| Crystal | Symmetry | System | Functional | net magnetization [μ_B/atom] |
|---|---|---|---|---|
| CoRh | R-3m | - | DFT-PBEsol | 1.14 |
| chromium(III) oxychloride | Pmmn | two-dimensional crystal, 2-layer | rVV10 | 1.00 |
| RuNbO4 | P21/c | - | DFT-PBE | 0.15 |
| ordered FeSe0.5Te0.5 | P4mm | two-dimensional crystal, 4-layer | DFT (LDA) | 0.87 |
| CoRhFe2(110) slab | Fm-3m | 8.2 Å thick | DFT-PBEsol | 2.16 |
| FeMnSb | P-62m | - | DFT (LDA) | 1.59 |
| FeB | - | (001) film, about 7 Å thick, with P for the outermost B | DFT-PBE | 0.58 |
| AgCuCo2 | Pmm2 | - | SCAN | 0.88 |
| ThCr2Si2-type Co2BaAs2(101) slab | - | 11.4 Å thick | DFT-PBE | 0.00 |
| ZnMnCdTe3(010) slab | Imm2 | 6.6 Å thick | DFT (LDA) | 0.82 |
| Ni2Pt | - | (001)-cut slab, roughly 12 Å in thickness, a {110} face of the cubic parent, outermost nickel substituted with palladium | DFT (r2SCAN) | 0.57 |
| ZnMn2S4 | Fd-3m | - | DFT-PBE | 0.57 |
| lacunar spinel GaMo4Se8(001) slab | - | 15.2 Å thick | DFT-PBEsol | 0.03 |
| Co | Fm-3m | (111) surface, 4.0 Å film | DFT-PBE | 1.67 |
| NiFeB2 | Amm2 | - | DFT-PBEsol | 0.24 |
| CuEuO2(11-20) slab | R-3m | 3.7 Å thick | DFT-PBE | 1.50 |